Crystal; Symmetry; Functional; Remark; V/N [A^3/atom]
Hf3Ti2NbCoSb2; Amm2; DFT-PBEsol; -; 18.6
MgLaZnIn2; I-4m2; r2SCAN+rVV10; -; 24.4
ScAu4; I4/m; PET-OMat-S (machine-learned potential); -; 18.1
O4Ti2V; Fdd2; DFT-r2SCAN; doubtful; 10.2
Rh2P2SeS; P21; DFT-HSE06; -; 15.5
Hf2In3Mg; Cmmm; DFT-PBEsol; -; 20.9
Co2Cu2Ni; R-3m; EAM (force field); -; 11.4
Bi2VSbO8; I-4; PBEsol+U; -; 13.3
P2TiW; P-3m1; DFT-r2SCAN; -; 14.7
Ag2CuSn3; R-3c; DFT-r2SCAN; -; 21.7
CdHg2Mg2Te5; C222; PET-MAD-S 1.6 (machine-learned potential); -; 34.7
HfAuAl; P-62m; r2SCAN+D3(BJ)-ATM; -; 18.0
InGaAl4As6; Cm; GFN1-xTB (tight binding); -; 22.5
Ru3Ta; R-3m; DFT-PBEsol; -; 14.3
FeIrLaSi2; I-4m2; PET-OMat-S (machine-learned potential); -; 17.1
LuS2TeY; C2; DFT-r2SCAN; -; 29.3